formula; space group; case; theory; remark; result
hafnia; Pca21, orthorhombic; hydrogen-scandium pair (H_i–Sc_Hf), most stable geometry for each charge state; DD-r2SCAN; not checked against measurements; "lowest principal value of the elastic dipole (positive if it expands the crystal) (charge 0) -0.5 eV; middle principal value of the elastic dipole (positive if it expands the crystal) (charge 0) 2.6 eV; highest principal value of the elastic dipole (positive if it expands the crystal) (charge 0) 4.9 eV"
α-quartz SiO2; P3221; S on O's site next to Zr on Si's site, in its lowest form at each charge; DD-r2SCAN; "depends on the cell's size; not checked against measurements"; "lowest principal value of the elastic dipole (positive if it expands the crystal) (charge +2, Fermi level at the valence band top) -13.7 eV; middle principal value of the elastic dipole (positive if it expands the crystal) (charge +2, Fermi level at the valence band top) 3.7 eV; highest principal value of the elastic dipole (positive if it expands the crystal) (charge +2, Fermi level at the valence band top) 20.2 eV"
wurtzite AlN; P63mc; Be on Al's site next to Li on Al's site, in its lowest form at each charge; DD-r2SCAN; "the pair may not be bound; not checked against measurements"; "lowest principal value of the elastic dipole (positive if it expands the crystal) (charge -2, Fermi level at the valence band top) -12.0 eV; middle principal value of the elastic dipole (positive if it expands the crystal) (charge -2, Fermi level at the valence band top) 7.5 eV; highest principal value of the elastic dipole (positive if it expands the crystal) (charge -2, Fermi level at the valence band top) 8.9 eV"
rutile SnO2; P42/mnm; In on Sn's site next to Nb on Sn's site, in its lowest form at each charge; HSEsol; not checked against measurements; "lowest principal value of the elastic dipole (positive if it expands the crystal) (charge 0) 1.7 eV; middle principal value of the elastic dipole (positive if it expands the crystal) (charge 0) 1.7 eV; highest principal value of the elastic dipole (positive if it expands the crystal) (charge 0) 3.5 eV"
zincblende silicon carbide; -; carbon-boron pair (C_Si–B_Si), most stable geometry for each charge state; r²SCAN; not checked against measurements; "lowest principal value of the elastic dipole (positive if it expands the crystal) (charge +1, Fermi level at the valence band top) -22.7 eV; middle principal value of the elastic dipole (positive if it expands the crystal) (charge +1, Fermi level at the valence band top) -20.9 eV; highest principal value of the elastic dipole (positive if it expands the crystal) (charge +1, Fermi level at the valence band top) -9.9 eV"